Computed values

Q: What does HSE06@PBE give for the (110) surface of BN [F-43m] (7.7 Å film)?
A: The ionization potential (IP) is 7.52 eV.

Task: estimate the hybrid DFT (HSE06) result for a 2D slab of 4H-stannic sulfide (2 ML).
Answer: electron affinity χ 5.05 eV
As measured, SnS2 (P-3m1) has an electron affinity of 4.2 eV.

Task: estimate the DFT (r2SCAN) result for a (11-20)-oriented ScAuGa surface [P63mc] (thickness t = 8.9 Å).
Answer: density of states within about 0.2 eV of the Fermi energy 0.602 states/eV per atom

Q: What does DFT-PBE give for neutral interstitial Pb (Pb_{i}) in tetragonal lead titanium oxide [P4mm] (30 atoms per supercell, pure elements as reference) (remark: doubtful: it includes the strain energy of another functional's geometry)?
A: The defect formation energy is 8.76 eV.

Q: What does revPBE give for a (001) surface slab of Co2GaAs (roughly 9 angstroms thick, using the ordered phase's crystallographic axes, outermost cobalt atoms replaced by platinum) (remark: doubtful)?
A: The calculated band gap Eg is 0.00 eV.

Task: estimate the DFT (r2SCAN) result for a neutral Pt vacancy in PtCu4 [Immm] (35-atom cell, Cu-rich) (remark: doubtful: it includes the strain energy of another functional's geometry).
Answer: defect formation energy 0.96 eV

Task: estimate the DFT (r2SCAN) result for a (010)-oriented InGaAlP3 surface [Cm] (thickness t = 3.9 Å).
Answer: calculated lowest direct bandgap 2.461 eV

Q: What does DFT (r2SCAN) give for a neutral Al vacancy (VAl) (6-fold site) in Cu2Al3 [P-3m1] (45-atom supercell, Al-rich conditions) (remark: doubtful)?
A: The defect formation energy is 0.35 eV.